Calculated properties

Task: estimate the LDA result for the (1 1 0) surface plane of orthorhombic tridymite (O<sub>2</sub>Si) (space group C222<sub>1</sub>) (13.1 Å film) (remark: doubtful: it includes the strain energy of another functional's geometry).
Answer: surface formation energy 2.02 J/m²
When O2Si (amorphous) is measured, the mean surface energy is 0.26 J/m² (siloxane (Si-O-Si) surface).

Q: What does PBEsol give for the (10-10) surface plane of indium aluminum nitride (In<sub>5</sub>AlN<sub>6</sub>) (space group P31m) (5.2 Å film)?
A: The average nearest-neighbour interatomic distance is 2.013 Å, the distance between the top and bottom atomic planes of the slab is 3.698 Å and the closest atom–atom distance is 1.911 Å.

Q: What does PET-OMAD-S (machine-learned potential) give for CdGeN<sub>2</sub> (space group P3m1)?
A: The single-crystal elastic constant C44 is 41.07 GPa.

Task: estimate the PET-OMAD-S (machine-learned potential) result for Al<sub>2</sub>AsGaIn<sub>2</sub>Sb<sub>4</sub> (space group C2).
Answer: longitudinal wave velocity of the polycrystalline aggregate 3.984 km s⁻¹, transverse wave speed c<sub>T</sub> in a polycrystalline solid 2.180 km s⁻¹ and Debye characteristic temperature from elastic data 233.6 K

Q: What does r²SCAN+D4 give for an atomically thin sheet of indium gallium selenide (InGaSe<sub>2</sub>) (space group P6<sub>3</sub>mc) (3 layers) (remark: doubtful)?
A: The EA is 4.82 eV.

Q: What does PBEsol give for the (1 0 0) surface plane of strontium copper antimonide (SrCu<sub>2</sub>Sb<sub>2</sub>) (space group P4/nmm) (11.3 Å film)?
A: The surface formation energy is 0.69 J/m².

Task: estimate the PBEsol result for a (111) film of Cr (about 11 Å thick, with Mn for the outermost Cr).
Answer: work function 4.48 eV

Q: What does LDA give for a vanadium dopant on a Mo site (site 2 of 2) in δ3-MoN (1 in 16) (remark: doubtful: it includes the strain energy of another functional's geometry)?
A: The ΔE<sub>sub</sub> is -1.38 eV.

Task: estimate the LDA result for the (0 0 1) surface plane of cubic CTi<sub>2</sub> (8.6 Å film).
Answer: DOS within ~0.2 eV of E<sub>F</sub> 0.608 states/eV per atom

Q: What does PBE give for the (001) surface of rutile GeO2 (space group P42/mnm) (4.4 Å film)?
A: The EA is 6.36 eV.

Task: estimate the WC result for the (11-20) surface plane of C<sub>2</sub>SiW (space group R3m) (6.2 Å film).
Answer: VBM depth below vacuum 4.64 eV

Q: What does PBEsol give for a neutral Cd-on-Pd antisite in La2Pd2Cd (space group P4/mbm) (30-atom cell, from the pure elements)?
A: The formation energy is 1.30 eV.

Q: What does HSE06 give for the (100) surface of PbSi2C3 (space group Imm2) (9.8 Å film)?
A: The calculated smallest valence-to-conduction band gap at the same k-point is 1.318 eV.

Q: What does HSEsol give for the (1 0 0) surface plane of silver selenide (Ag<sub>2</sub>Se) (space group P2<sub>1</sub>2<sub>1</sub>2<sub>1</sub>) (4.5 Å film)?
A: The calculated smallest valence-to-conduction band gap at the same k-point is 2.091 eV.
Measurements on bulk Ag2Se (P212121) find a band gap of 0.08 eV (293 K).

Task: estimate the HSE06 result for a P dopant on a Se site in O<sub>3</sub>SeSn<sub>2</sub> (space group R-3m) (1 in 4) (remark: doubtful).
Answer: calculated widest band gap in the vicinity of the Fermi level 1.131 eV

Q: What does LDA give for Ga substituting for Si (next to 2 Ge and 2 Si) in SiGe (space group I-4m2) (1 in 15)?
A: The ΔE<sub>sub</sub> is 0.43 eV.

Task: estimate the r2SCAN result for a P dopant on a Si site (site 6 of 8) in tin silicide (SnSi<sub>2</sub>) (space group Cm) (12.5% P).
Answer: DOS within ~0.4 eV of E<sub>F</sub> 0.144 states/eV per atom

Task: estimate the PBE result for the neutral In vacancy (site 3 of 4) in indium gallium nitride (In<sub>2</sub>GaN<sub>3</sub>) (space group P3m1) (36-atom cell).
Answer: average displacement of first-nearest-neighbor atoms away from the defect site 0.150 Å and max. displacement of host atoms 0.215 Å

Task: estimate the PBEsol result for the (10-10) surface plane of molybdenum niobium arsenide (MoNbAs<sub>2</sub>) (space group P-3m1) (5.8 Å film).
Answer: average nearest-neighbour interatomic distance 2.568 Å, distance between the top and bottom atomic planes of the slab 4.968 Å and closest atom–atom distance 2.530 Å

Task: estimate the PBEsol result for the (11-20) surface plane of 1H-AlCaSi (10.5 Å film).
Answer: work function 4.16 eV

Task: estimate the PBE result for the (0 1 0) surface plane of potassium sodium chloride (KNa<sub>2</sub>Cl<sub>3</sub>) (space group Immm) (14.8 Å film) (remark: doubtful: it includes the strain energy of another functional's geometry).
Answer: surface formation energy 0.10 J/m²

Q: What does PBEsol give for a neutral In vacancy in LiInSnO4 (space group Pmc21) (28-atom cell)?
A: The total spin moment m<sub>s</sub> of the cell is 3.001 μB and the maximum site-projected spin moment is 0.513 μB.

Q: What does PBE give for a neutral O vacancy in RbO3Cl (space group R3m) (35-atom cell, from the pure elements)?
A: The formation energy is 1.02 eV.

Q: What does PBE give for a Sc dopant on a Hf site in Hf<sub>2</sub>Ag intermetallic (space group I4/mmm) (25% Sc)?
A: The DOS within ~0.4 eV of E<sub>F</sub> is 0.639 states/eV per atom.

Task: estimate the LDA result for the (100) surface of Ge5Si (space group I-4m2) (8.1 Å film, hydrogen-capped).
Answer: VBM depth below vacuum 4.63 eV

Task: estimate the SCAN result for a neutral Na vacancy (next to 3 Cl and 1 P) in K4Na4AsPCl2 (space group Pm) (24-atom cell).
Answer: total spin moment m<sub>s</sub> of the cell 0.998 μB and maximum site-projected spin moment 0.113 μB

Task: estimate the SevenNet-0 (machine-learned potential) result for SiGeO4 (space group I41md).
Answer: cell volume per atom 8.9 Å^3/atom

Task: estimate the PW91 result for neutral antisite Cd on the Zn sublattice in cadmium zinc tin oxide (CdZnSn<sub>2</sub>O<sub>6</sub>) (space group R3) (40-atom cell).
Answer: calculated widest band gap in the vicinity of the Fermi level 1.310 eV and calculated HOMO-LUMO gap 1.310 eV

Task: estimate the LDA result for B substituting for Ge (next to 4 Ge) in SnGe3 (space group Pmn21) (16.7% B).
Answer: lattice parameter a 3.770 Å, length of lattice vector b 7.988 Å, length of lattice vector c 5.783 Å, ⟨d⟩ from the doped site to its 4 NNs 2.110 Å and volume change per atom -12.50 %

Q: What does PET-MAD-S 1.6+D3(BJ) (machine-learned potential) give for In2GaSe3 (space group P1)?
A: The B<sub>0</sub> is 31 GPa.

Q: What does WC give for the (10-10) surface plane of Ge<sub>3</sub>Si (space group P6<sub>3</sub>mc) (13.6 Å film, hydrogen-capped)?
A: The EA is 3.58 eV.

Task: estimate the HSE06@PBE result for the (11-20) surface plane of CdSeTeZn (space group P3m1) (8.6 Å film).
Answer: VBM depth below vacuum 6.07 eV